First-principles data

Within SevenNet-l3i5 (machine-learned potential), Co4N (Pm-3m) (+0.75% biaxial strain in the (001) plane) is found to have a ΔE vs. the undeformed cell of 0.780 meV/atom and a ⟨σ∥⟩ (tension positive) of 1.621 GPa. Within CHGNet 0.3.0 (machine-learned potential), CrWN₂ (Cm, No. 8) (biaxially strained by -1.5% in the (001) plane) is found to have a ΔE vs. the undeformed cell of 2.527 meV/atom and a ⟨σ∥⟩ (tension positive) of -3.073 GPa. Within DFT (PBEsol), Li₅NBr₂ (Immm, No. 71) (biaxially strained by -1.5% in the (001) plane) is found to have a ΔE vs. the undeformed cell of 2.099 meV/atom and a ⟨σ∥⟩ (tension positive) of -1.187 GPa. MgVBr₆ (R3̄, No. 148) (biaxially strained by +3% in the (0001) plane) was studied in MACE-MPA-0 (machine-learned potential), where its ΔE vs. the undeformed cell equals 4.557 meV/atom and its ⟨σ∥⟩ (tension positive) equals 0.812 GPa. Within EAM (force field), AlMo₅ (Cmmm, No. 65) (biaxially strained by +1.5% in the (010) plane) is found to have a ΔE vs. the undeformed cell of 7.779 meV/atom and a ⟨σ∥⟩ (tension positive) of 5.115 GPa. Within PET-MAD-S 1.6 (machine-learned potential), Sn₃SeTe₂ (I4/mmm, No. 139) (under uniaxial strain of +1.5% in the [001] direction) is found to have a ΔE vs. the undeformed cell of 2.137 meV/atom and a uniaxial stress (tension positive) of 1.431 GPa. hexagonal WC (+1.5% biaxial (112̄0) strain at constant perpendicular cell length) was studied in PET-MAD-S 1.6 (machine-learned potential), where its ΔE vs. the undeformed cell equals 12.66 meV/atom and its ⟨σ∥⟩ (tension positive) equals 12.64 GPa. Pb₆SSeTe₄ (Cm, No. 8) (biaxially strained by -2% in the (100) plane) was studied in r²SCAN+rVV10, where its ΔE vs. the undeformed cell equals 10.41 meV/atom and its ⟨σ∥⟩ (tension positive) equals -2.851 GPa. Within MACE-MPA-0 (machine-learned potential), Sc₃RuIr₂Al₃ (P6̄2m, No. 189) (under uniaxial strain of -2.4% in the [0001] direction) is found to have a ΔE vs. the undeformed cell of 4.289 meV/atom and a uniaxial stress (tension positive) of -3.614 GPa. BaPbAl₄S₈ (P422, No. 89) (biaxially strained by -3% in the (100) plane) was studied in MACE-MPA-0 (machine-learned potential), where its ΔE vs. the undeformed cell equals 12.43 meV/atom and its ⟨σ∥⟩ (tension positive) equals -2.775 GPa. ZrTaRu₂ (P4/mmm, No. 123) (under uniaxial strain of +2.4% in the [100] direction) was studied in DFT (PBEsol) (remark: doubtful), where its ΔE vs. the undeformed cell equals 5.494 meV/atom. Within DFT (PBEsol), rock-salt PbTe (Fm3̄m, No. 225) ([110], [001] shear strain component = +2.4%) is found to have a ΔE vs. the undeformed cell of 0.882 meV/atom and a σ_shear of 0.355 GPa.